* N₂ on clean Ru(0001), molecularly adsorbed at 0.99 per nm²: rev-vdW-DF2 (remark: the same calculation in r2SCAN+rVV10 missed its lab check) adsorption energy (negative if bound) -0.74 eV
* H₂O adsorbed at the a-Si₃N₄ surface with 4.3 nm⁻² NH₂ and 4.3 nm⁻² NH, molecularly adsorbed at 0.86 per nm²: RPA+rSE@PBEsol//r2SCAN+rVV10 (remark: not checked against measurements; one small patch, and a learned potential made the glass; the surface is metastable, as it has a lower form) adsorption energy (negative if bound) -0.70 eV
* HCOOH adsorbed on hydroxylated monoclinic HfO2(-111), with 2.3 terminal OH, 2.3 bridging OH and 2.3 H2O per nm², coverage 0.76 per nm², intact: RPBE-D3//r2SCAN+rVV10 (remark: not checked against measurements; at best metastable, as a reacted form is lower in r2SCAN+rVV10) adsorption energy (negative if bound) -0.87 eV
* SiCl₂ adsorbed on Ru/Si-terminated CsCl-type RuSi(110): RPBE//rev-vdW-DF2 (remark: the same calculation in rev-vdW-DF2 missed its lab check) adsorption energy (negative if bound) -1.82 eV, formation energy (against HCl(g), SiH4(g) and H2(g)) -1.90 eV
* H₂O adsorbed on a freestanding MoS₂ monolayer with one S vacancy per 16 top-layer S sites, molecularly adsorbed at 0.72 per nm²: r2SCAN+rVV10 (remark: not checked against measurements) adsorption energy (negative if bound) -0.22 eV
* EtOH adsorbed on a free monolayer of WSe2, molecularly adsorbed at 0.66 per nm²: HSE06-D3//r2SCAN+rVV10 (remark: not checked against measurements) adsorption energy (negative if bound) -0.38 eV
* SiCl₃F on Si-terminated CoSi₂(111): rev-vdW-DF2 (remark: this method missed its lab check) adsorption energy (negative if bound) -0.39 eV, formation energy (against HF(g), SiH4(g), HCl(g) and H2(g)) -4.02 eV
* ZnEt2 adsorbed on bare monoclinic ZrO2(-111), molecularly adsorbed at 0.75 per nm²: rev-vdW-DF2//r2SCAN+rVV10 (remark: not checked against measurements) adsorption energy (negative if bound) -1.09 eV
* Hf(OEt)4 adsorbed on amorphous SiO2 with 4.1 OH per nm², molecularly adsorbed at 0.34 per nm²: ωB97M-V//r2SCAN+rVV10 (remark: the same calculation in r2SCAN+rVV10 missed its lab check; one small patch, and a learned potential made the glass; counts from the monomer, though the vapour can be largely dimers; the surface is metastable, as it has a lower form; at best metastable, as a reacted form is lower in r2SCAN+rVV10) adsorption energy (negative if bound) -1.45 eV
* Hf(MeCp)2Me(OMe) adsorbed on Si(100)-(2×1), with one OH and one H on each dimer, and every OH on the same side of the row, molecularly adsorbed at 0.42 per nm²: r2SCAN+rVV10 (remark: not checked against measurements) adsorption energy (negative if bound) -0.95 eV
* Mo((CH3)3CN)2(N(CH3)2)2 adsorbed on Mo(110) precovered with 4.6 CN per nm², 1.75 nm² surface supercell: RPBE//rev-vdW-DF2 (remark: the same calculation in rev-vdW-DF2 missed its lab check on clean surfaces; the surface itself rearranges; the layer rearranges into a higher form than its reference, and a lower one may exist) adsorption energy (negative if bound) 2.70 eV, change in adsorption energy from the clean surface (positive if weaker) 3.14 eV
* SiHI3 adsorbed on Si-terminated ZrSi2(021) (axes c < a < b): RPBE//rev-vdW-DF2 (remark: the same calculation in rev-vdW-DF2 missed its lab check; some starts fell apart, so it may be short-lived) adsorption energy (negative if bound) 0.67 eV, formation energy (against HI(g), SiH4(g) and H2(g)) -1.14 eV